First-principles data

## Si-terminated bare CoSi2(111) surface (outermost trilayer Si-Co-Si), surface Si atom (bonded to 3 Co and 3 Si, and to N of the adsorbate; 0.1 Å below the adsorbate-free surface's top heavy atom) beside intact adsorbed NH3, coverage = 0.91/nm2
r²SCAN+rVV10 results
length of the Si–Co bond: 2.27 angstrom
length of the shortest silicon–silicon bond: 2.55 angstrom
maximum Si–Si bond length: 2.56 angstrom
d(Si–N_ads): 1.95 angstrom